| formula | space group | case | method | remark | result |
|---|---|---|---|---|---|
| Al3Sc | Pm-3m | free-standing 0.71 nm thick (111) film, 3 atomic layers, 300 K, current along [10-1] | r2SCAN | not checked against measurements; very sensitive to the Fermi level | ballistic conductance per unit width G/W 2.94 G₀/nm; ballistic electrical conductance divided by cross-section area 0.321 ×10¹⁵ S/m²; ballistic conductance per unit area normalised by its bulk value 0.562; bulk-normalized conductivity (CRTA, same τ as bulk) 0.252 |
| the aqueous cleavage of the Si-O bond of Si(OSiH3)3-OH (a cluster model of SiO2) by water (helped by H3PO4) | - | 3 further explicit waters, etchant at 1 mol/L, an alternative to the lowest path found, associative path | ωB97M-V/C-PCM//B3LYP-D4 | this method missed its lab check | effective activation Gibbs energy at 25 °C (maximum rise above the lowest preceding minimum, reactants included) 81.4 kJ/mol |
| clean Mo(110) surface | - | reaction Ru(PhEt)(Et-chd) → C16H21Ru* + H* (by C-H scission; Ru(PhEt)(Et-chd) = (1-ethyl-1,4-cyclohexadiene)(ethylbenzene)ruthenium), 1.12 nm² supercell | r2SCAN+rVV10 | crowded by its periodic images | partial charge of the reacting C atom at the transition state from Bader analysis -0.42 e; partial charge of the reacting H atom at the transition state from Bader analysis -0.16 e |
| HF-induced splitting of Si(OSiH3)F2-OSiH3 (SiO2 model cluster) at its Si–O bond under aqueous conditions | - | 4 additional explicit water molecules, 1 M etchant, associative mechanism | ωB97M-V/C-PCM//B3LYP-D4 | this method missed its lab check | effective activation Gibbs energy at 25 °C (maximum rise above the lowest preceding minimum, reactants included) 58.4 kJ/mol; log10(k_Eyring/s⁻¹) per bond at 25 °C with 1 mol/L etchant 2.6 |
| amorphous In-Ga-Zn-O (In:Ga:Zn = 1:1:4) | - | O atom (bonded to 4 Zn; 3.95 Å from the defect) at an O vacancy (charge +2; the missing O was bonded to 1 In and 3 Zn; nearest metals In at 2.0 Å, Zn at 2.4 Å, Zn at 2.4 Å, Zn at 2.5 Å and Zn at 3.1 Å) | r2SCAN | not checked against measurements; a learned potential made the glass; without the cell's charged background, about 0.2 eV higher per unit of positive charge; with the core hole its sign may differ | initial-state O 1s binding energy relative to the average for oxygen in the defect-free film -0.40 eV; ΔE_B(O 1s, initial state) with respect to the same site in the defect-free cell -0.10 eV |
| bare TiN(100) | - | reaction Ru(dmbd)(CO)3 → Ru(CO)3* + dmbd* (Ru(dmbd)(CO)3 = tricarbonyl(2,3-dimethylbutadiene)ruthenium) at a full inhibitor layer of acetylacetone (enol) (bound by Hacac → C5H7O2* + ½ H2; 3.4 per nm²), 1.78 nm² cell | r2SCAN+rVV10 | not checked against measurements; from a constrained structure, not a true saddle | TS energy relative to separated reactants 5.75 eV; TS energy on the inhibited surface relative to that on the uninhibited surface, each at its best site 6.81 eV |
| Ge | Fd-3m | undissociated screw dislocation, Burgers vector 1/2⟨110⟩, line along ⟨110⟩, core structure: glide set, reconstructed with a double period, dipole array with cores 20 Å apart | r2SCAN | the same calculation in HSE06 missed its lab check | highest occupied level relative to the bulk VBM (bulk band gap 0.34 eV) 0.05 eV; lowest empty electronic level referenced to the bulk E_v (E_g,bulk = 0.34 eV) 0.15 eV |
| CH3C(CH)CHC(CH2)CH2 adsorbed on Ru(10-15) | - | - | RPBE//rev-vdW-DF2 | the same calculation in rev-vdW-DF2 missed its lab check | formation energy referenced to gas-phase CH4 and H2 7.11 eV |